DFT results

* Br3 Cs2 I2 In3 (space group C2/m): LAK (remark: doubtful: it includes the strain energy of another functional's geometry) energy of formation -1.4 eV per atom
* Cd2 Ge2 S1 Te3 (space group P4/mmm): GGA-PBEsol volume 25 Å³ per atom
* Au1 V1 (space group P4/mmm): vdW-DF-cx density of states within about 0.4 eV of the Fermi level 1.220 states/eV per atom, largest spin moment on one atom 1.262 μB
* Ce1 O1 P1 Pt1 (space group P4/nmm), at p = 4 GPa: r²SCAN (remark: doubtful: the average over energy may be far from the value at the Fermi level itself, and can even change the other way) density of states within about 0.2 eV of the Fermi level 1.172 states/eV per atom